mTASK predicts that Cs2IBr3 (space group Cm) (remark: doubtful) has a hole mass (harmonic mean over directions) of 2.951 m_e.
HSE06 predicts that a neutral vacant N site (Va<sub>N</sub>) (site 2 of 6) in Hf<sub>3</sub>Zr<sub>4</sub>CN<sub>6</sub> (space group P1) (supercell of 28 atoms) has a density of states within about 0.4 eV of the Fermi level of 0.248 states/eV per atom.
BEEF-vdW predicts that WPt<sub>2</sub>Ni<sub>2</sub>(110) surface (space group C2/m) (d<sub>slab</sub> = 9.5 Å) (remark: doubtful: it includes the strain energy of another functional's geometry) has a surface energy of 2.50 J/m².
r2SCAN gives Ca<sub>3</sub>Bi<sub>3</sub>As<sub>2</sub>PSe<sub>2</sub>S (space group P1) a hole mass (harmonic mean over directions) of 0.467 m_e, a shear modulus (Hill average) of 33.69 GPa, a Young's modulus (Hill average) of 83.44 GPa, an energy of mixing from Ca3Bi3As2PS3 and Ca3Bi3As2PSe3 in the Cm structure of 2.133 meV/atom, a Poisson's ratio (Hill average) of 0.238 and a longitudinal speed of sound in a polycrystal of 4.093 km/s.
SG4 predicts that Ba<sub>2</sub>In<sub>6</sub>Sn(10-10) surface (space group P-3m1) (d<sub>slab</sub> = 11.7 Å) (remark: doubtful: it includes the strain energy of another functional's geometry) has a surface energy of 0.54 J/m².
r2SCAN predicts that CaInF<sub>6</sub>(001) surface (space group Fm-3m) (d<sub>slab</sub> = 17.2 Å) has a work function of 10.13 eV.
EAM (force field) gives Ag<sub>4</sub>Cu<sub>3</sub>Al(11-20) surface (space group R3m) (d<sub>slab</sub> = 4.2 Å) a surface energy of 1.30 J/m².
LDA gives CaMgZn<sub>2</sub>Se<sub>4</sub> (space group Amm2) a calculated band gap of 1.45 eV.